1. amorphous InGaZnO4 (a-InGaZnO4), O atom (bonded to 2 In and 1 Zn; 3.02 Å from the defect) at interstitial H (charge -1; as a hydroxyl; nearest metals Ga at 2.5 Å, In at 2.6 Å, Zn at 2.8 Å, Zn at 2.9 Å and In at 3.1 Å): LAK on r2SCAN geometries (remark: such values missed their lab check; a learned potential made the glass; it may ionize in a larger cell; metals trap two of the electrons, and in HSE06 such forms are almost never as stable as charge +1) NQCC C_Q for ¹⁷O 3.90 MHz